Computed values

[r²SCAN] Ba2Cu2US5 in C2/m: total magnetic moment per atom = 0.20 μB/atom